First-principles data

We ran PBEsol on the (11$\bar{2}$0) surface plane of Hf$_2$CSb (P6$_3$/mmc, #194) (6.8 Å thin film) and found that its surface energy per unit area is 2.00 J/m².
We ran rVV10 on a 2D form of SnAu$_2$F$_8$ (P$\bar{1}$, #2) (1-layer slab) and found that its IP is 9.03 eV.
When KLaSSe (R3m, #160) is calculated with PBEsol, the average electron effective mass is 0.65 m_e.
When a neutral Mo-site vacancy (V$_{\mathrm{Mo}}$) (site 2 of 2) in TaNbMo$_2$C$_2$ (P3m1, #156) (24-atom supercell, elemental reference states) is calculated with PBEsol, the formation enthalpy is 4.34 eV.
We ran rVV10 on a neutral Tl vacancy (next to 3 Cl and 1 S) in Tl3SCl (C2/m) (30-atom cell, from the pure elements) and found that its formation enthalpy is 1.02 eV.
We ran HSE06 on the (11$\bar{2}$0) surface plane of Mg$_4$Pt$_2$PdAg (R$\bar{3}$m, #166) (4.5 Å thin film) and found that its E$_{vac}$ − E$_F$ is 3.79 eV.
We ran PBEsol on the (100) surface plane of BaSrAu$_4$ (Immm, #71) (9.5 Å thin film) and found that its E$_{vac}$ − E$_F$ is 3.37 eV.
We ran r²SCAN on a Ga substitutional on C (Ga$_{\mathrm{C}}$) (site 1 of 2) in K$_3$ReC$_4$N$_4$O$_2$ (P$\bar{1}$, #2) (substitution level 1/8) (remark: doubtful: two programs disagree under PBEsol) and found that its calculated max. energy gap near E$_F$ is 1.452 eV.